{"compound": "MgO", "space_group": "Fm-3m", "system": "interstitial H, net spin 0 μB at charge +1 and 1 μB at charge 0", "method": "r²SCAN", "remark": "one charge is never the lowest (negative U); this method missed its lab check", "(1+/0) CTL above the VBM [eV]": 4.54, "(1+/0) CTL below the CBM [eV]": 1.15}
{"compound": "BH3 adsorbed on Rh(211) precovered with 1.7 hfac per nm²", "system": "1.78 nm² cell, hfac: hexafluoroacetylacetonate", "method": "rev-vdW-DF2", "remark": "this method missed its lab check on clean surfaces; the layer has a lower arrangement that the search missed; the search may have missed a lower arrangement of the layer; the clean surface's cell may differ in width", "ΔE_ads relative to the clean surface (positive = weaker adsorption) [eV]": 0.04}
{"compound": "bare β-Si3N4(0001)", "system": "reaction ZrCp(NMe2)3 → Zr(C5H5)(NMe2)2* + NMe2* (dissociative adsorption), calculated in a cell of 1.50 square nanometers", "method": "rev-vdW-DF2//r2SCAN+rVV10", "remark": "r2SCAN+rVV10 missed its lab check on barriers", "transition-state energy above the adsorbed reactants [eV]": 1.16, "energy of the activated complex with the isolated reactants taken as zero [eV]": -4.88, "activation barrier for the reverse reaction [eV]": 0.43}
{"compound": "the aqueous oxidation of the Si-H bond of SiH(GeH3)2-H (a cluster model of SiGe) by peracetic acid", "system": "3 further explicit waters, etchant at 1 mol/L, one-step oxidation", "method": "ωB97M-V/C-PCM//B3LYP-D4", "remark": "this method missed its lab check", "log10 k (Eyring, per bond, k in s⁻¹, 25 °C, 1 M etchant)": -14.0}
{"compound": "CHCF adsorbed on Ir(100)", "method": "detailed balance with unit sticking on RPBE//rev-vdW-DF2", "remark": "the same calculation in rev-vdW-DF2 missed its lab check on binding energies", "log10 of the desorption rate constant in s⁻¹ at 200 °C": -20.7, "log10 of the desorption rate constant in s⁻¹ at 300 °C": -14.0, "log10 of the desorption rate constant in s⁻¹ at 400 °C": -9.3}
{"compound": "SiO2 on the Si3N4 substrate", "system": "O atom (bonded to 2 Si at 1.61 to 1.67 Å with an angle of 126°; 2.4 Å from the defect's centre; 0.8 Å into the amorphous Si3N4 from the interface) at a Si dangling bond (backed by two N and one O) with added Br (charge 0; 0.2 Å into the amorphous SiO2 from the interface) in a stack", "method": "HSE06 ΔSCF", "remark": "atoms' shifts narrowly missed their lab check; one small model of the interface", "O 1s core-level shift relative to the same atom in the defect-free structure [eV]": 0.29}
{"compound": "bare tetragonal SrTiO3(001), TiO2-ended", "system": "ordered monolayer of the thiol C8H18S (R-SH → RS* + H*, R = octyl, H* on a surface anion)", "method": "BEEF-vdW on rev-vdW-DF2 geometries", "remark": "not checked against measurements; a small difference, which magnifies errors; at one density or more, protons moved, so the layer isn't quite the equation's product", "incremental reaction energy per added molecule (3.30 → 4.95 nm⁻², negative if exothermic) [eV]": -0.9}
{"compound": "Ag", "space_group": "Fm-3m", "system": "free-standing 0.71 nm thick (111) film, 3 atomic layers, with 6.9 H atoms/nm² adsorbed in an ordered layer on the top face, 300 K, current along [1-21]", "method": "PBEsol on rescaled r2SCAN geometries", "remark": "not checked against measurements", "G_ball/W [G₀/nm]": 5.56, "ballistic conductance per unit area [×10¹⁵ S/m²]": 0.613, "ratio of ballistic conductance per cross-sectional area to that of the bulk": 0.692, "ratio of electrical conductivity to that of the bulk for a common constant relaxation time": 0.488, "fraction of the adsorbate-free film's ballistic conductance along the same lattice direction": 0.660}